Simulation summary

Formula & Space group & Case & Functional & Remark & Activation energy for P-vacancy-mediated diffusion at equilibrium under Mo-rich conditions, referenced to the most stable site [eV] & Q (V_P mechanism, equilibrium, P-rich, from the most stable site) [eV] \\
\hline
MoP & P$\bar{6}$m2 & Fe impurity, rich limits set by the pure elements or spontaneous vacancies, ignoring other compounds & RPBE on r2SCAN geometries & the same calculation in r2SCAN missed its lab check; this route is in doubt & 3.79 & 7.55 \\